Simulation summary

Within M11-L, ordered Ba₀.₂₅Sr₀.₇₅S [P4/mmm] is found to have a hole mass (harmonic mean over directions) of 0.679 m_e. Within r²SCAN+SOC, Zn3Hg2Te5 [R3m] (remark: doubtful: the gap is so narrow that the bands may be inverted) is found to have a hole mass (harmonic mean over directions) of 0.069 m_e. Within DFT (LDA), InSbO₃ [R3m] is found to have a hole mass (harmonic mean over directions) of 1.859 m_e, a shear modulus (Hill average) of 28.00 GPa, a Young's modulus (Hill average) of 75.97 GPa, an elastic constant C11 of 172.1 GPa and an elastic constant C12 of 109.5 GPa. Na₂ZnGeCl₆ [R3] was studied in r²SCAN+SOC (remark: doubtful), where its hole mass (harmonic mean over directions) equals 4.700 m_e. Within DFT-PBEsol, CsPb2F5 [I4/mmm] is found to have a hole mass (harmonic mean over directions) of 0.832 m_e, an elastic constant C11 of 92.35 GPa, an elastic constant C12 of 40.40 GPa, an elastic constant C13 of 4.88 GPa and an elastic constant C33 of 24.07 GPa. NaCu3O2 [P2] was studied in N12 (remark: doubtful), where its hole mass (harmonic mean over directions) equals 2.203 m_e. Within DFT-PBEsol, ordered In₀.₅Ga₀.₅S [C2] is found to have a hole mass (harmonic mean over directions) of 0.955 m_e, a shear modulus (Hill average) of 8.40 GPa, a Young's modulus (Hill average) of 19.17 GPa, a highest zone-centre vibration of the computed cell of 377.9 cm⁻¹, a Poisson's ratio (Hill average) of 0.141 and a longitudinal speed of sound in a polycrystal of 2.245 km/s. YGa₄AlAs₆ [P3m1] was studied in DFT-r2SCAN, where its hole mass (harmonic mean over directions) equals 0.257 m_e. Within DFT-r2SCAN, CaAlInO₄ [P2₁/m] (remark: doubtful) is found to have a hole mass (harmonic mean over directions) of 2.159 m_e. AlScGe₂O₇ [C2] was studied in r²SCAN+rVV10, where its hole mass (harmonic mean over directions) equals 3.265 m_e. Within DFT-r2SCAN, CsScTe₂ [P6₃/mmc] is found to have a hole mass (harmonic mean over directions) of 0.383 m_e. Ba2Ag2SeTeF2 [P4mm] was studied in DFT-r2SCAN, where its hole mass (harmonic mean over directions) equals 0.609 m_e. Within DFT (LDA), ordered GeS₀.₅Se₀.₂₅Te₀.₂₅ [Cm] (remark: doubtful: the gap is so narrow that the bands may be inverted) is found to have a hole mass (harmonic mean over directions) of 0.075 m_e. Cd2AlPN4 [Pmn21] was studied in MGGAC, where its hole mass (harmonic mean over directions) equals 1.364 m_e. Mg2Ga2S2Se3 [P-3m1] was studied in rVV10 (remark: doubtful: the gap is so narrow that the bands may be inverted), where its hole mass (harmonic mean over directions) equals 0.413 m_e. CsLiMgTe₂ [I-4m2] was studied in SCAN+rVV10, where its hole mass (harmonic mean over directions) equals 1.021 m_e. CsLi₂Sb [R-3m] was studied in DFT (LDA), where its hole mass (harmonic mean over directions) equals 0.287 m_e. La2ScAlO6 [R-3] was studied in EV93 (remark: doubtful), where its hole mass (harmonic mean over directions) equals 1.095 m_e. CaH4Se2Br2 [C2/m] was studied in TASK, where its hole mass (harmonic mean over directions) equals 1.734 m_e. Ca₄PSbBr₂ [P2/m] was studied in DFT-r2SCAN, where its hole mass (harmonic mean over directions) equals 0.559 m_e. vacancy-ordered double perovskite Cs₂ZrBr₆ [Fm-3m] was studied in mTASK (remark: doubtful), where its hole mass (harmonic mean over directions) equals 1.452 m_e. ScZnPO [P4/nmm] was studied in LAK, where its hole mass (harmonic mean over directions) equals 0.446 m_e. Within DFT-r2SCAN, GeBi₂STe₃ [R3m] is found to have a hole mass (harmonic mean over directions) of 0.173 m_e. Within DFT-r2SCAN, Ba₃Mg₃Sb₂AsH₃ [R3] is found to have a hole mass (harmonic mean over directions) of 0.619 m_e.